Simulation summary

Crystal; Case; Method; Remark; Result
Mo(NH₃)(PF₃)₃ bound to the (001) face of β-Mo₂N terminated by both molybdenum and nitrogen; -; rev-vdW-DF2; some starts fell apart, so it may be short-lived; "shortest adsorbate-surface Mo-Mo bond length 2.78 Å; shortest F–Mo bond length between adsorbate and surface 2.32 Å; shortest P–Mo bond length between adsorbate and surface 2.68 Å; largest Mo-P bond length inside the adsorbate 2.31 Å; largest F-P bond length inside the adsorbate 1.75 Å; Mo-N bond length of the adsorbed species 2.36 Å"
CH₃-precovered Mo(321) (5.4 CH₃ per nm²) with adsorbed MoF₆; surface cell area 1.11 nm²; rev-vdW-DF2; it may split as it lands; "shortest adsorbate-surface Mo-Mo bond length 2.52 Å; shortest F–Mo bond length between adsorbate and surface 2.13 Å; largest Mo-F bond length inside the adsorbate 2.36 Å"